Computed values

formula, symmetry, functional, result
In2Na2Se3Te, No. 5, PBEsol, mean electron effective mass 0.19 m_e
BiCaSbF8, No. 8, rVV10, bulk modulus 46 GPa